Simulation summary

the aqueous oxidation of the Si-Si bond of SiH2(OH)-SiH3 (a cluster model of silicon) by ClO⁻ (3 further explicit waters, etchant at 1 mol/L, an alternative to the lowest path found, multistep oxidation) was studied in DLPNO-CCSD(T)/CBS//B3LYP-D4 plus ωB97M-V/SMD solvation (remark: this method missed its lab check; only the oxidant's O transfer was searched, and its Cl transfer may be much faster), where its Gibbs energy barrier at 25 °C (largest rise from the reactants or any minimum reached first) equals 44.3 kJ/mol.
substitutional aluminum on the silicon site in the vicinity of the polar-face 4H-SiC/SiO$_{2}$ interface (3.2 Å into the 4H-SiC from interface 1, the Si face, (0001), of 4H-SiC against SiO2, at a site bonded to 4 C, Fermi level at the VBM of 4H-SiC, against fcc Al and Si) was studied in HSE06 (remark: one site in one model; a charge may be bound only by the small cell; a hybrid's energy for a metal is a doubtful reference; not checked against measurements), where its formation energy (charge 0) equals 1.98 eV.
An In atom (bonded to 5 O; 3.27 Å from the defect) at an O vacancy holding one H (charge -1; as H on metal; the missing O was bonded to 3 Ga; nearest metals Ga at 1.6 Å, Ga at 1.7 Å, Ga at 2.1 Å, Ga at 3.4 Å and Ga at 3.5 Å) in amorphous oxide with a metal composition of In:Ga:Zn = 1:4:1 was studied in HSE06 on r2SCAN geometries (remark: such values missed their lab check, which had only other elements; a learned potential made the glass; metals trap two of the electrons, and in HSE06 such forms are almost never as stable as charge +1), where its quadrupole coupling C_Q of ¹¹⁵In equals -325 MHz.
the decomposition of surface-bound SiH(CH$_{3}$)$_{3}$ to surface-bound Si(CH$_{3}$)$_{3}$ and H on Ru(0001) with 5.9 coadsorbed CH$_{3}$ per nm² (1.02 nm² cell) was studied in harmonic transition-state theory on optB88-vdW//rev-vdW-DF2 (remark: the same calculation in rev-vdW-DF2 missed its lab check on clean surfaces' barriers; any barrier to entering the layer is left out; may be too fast, as any rise to the separated fragments isn't counted), where its log10 of the reaction probability per collision from the gas (300 °C, if the layer doesn't block it) equals -1.5.
The band of the Hf-N stretch of NH bonded to two Hf and Mo (mixed with the antisymmetric Hf-O stretch of OH bonded to two Hf; bend of OH bonded to two Hf and Mo; one mode per cell) at the reacting site after the step N-H* + MoO2Cl2 → N-MoO2Cl* + HCl on aminated monoclinic HfO2(001), with 3.8 bridging NH2 and 3.8 bridging OH per nm² (1.1 nm² cell) was studied in GGA-PBEsol (remark: the product may have lower forms), where its mean length of the stretching bonds equals 2.157 Å.
The band of the bend of OH bonded to Si (mixed with the Si-O stretch of OH bonded to Si; motion of the slab's own bonds; the higher in wavenumber of 2 such; one mode per cell) at the reacting site before the step O-HfCl3* + Me2NNH2 → O-HfCl2(NHNMe2)* + HCl (earlier: HfCl4 binds at O-H and loses Cl as HCl) on α-cristobalite SiO2(101) with 4.9 single silanols per nm² (1.6 nm² cell) was studied in r2SCAN+rVV10 (remark: such values missed their lab check in r2SCAN+rVV10), where its harmonic wavenumber equals 971 cm-1.
The reaction Zr* + 4 F* + HCOOH(g) → ZrF3(HCOO)(g) + HF(g) at the added Zr atom (originally bonded to 6 F) on β-ZrF4(100) with one added ZrF4 unit (1.54 nm² cell) was studied in HSE06-D3(BJ)//r2SCAN+rVV10 (remark: r2SCAN+rVV10 missed its lab check on which materials etch), where its overall reaction energy per atom removed equals 1.87 eV.
Within optB88-vdW//rev-vdW-DF2, the reaction CF3C(O)CHC(CF2)OH* → CF2C(O)CHC(CF3)O* + H* on Al/Cu-terminated η2-CuAl(001) (axes b < c < a) (remark: the same calculation in rev-vdW-DF2 missed its lab check; the surface itself rearranges) is found to have an activation barrier from the adsorbed reactant of 0.73 eV.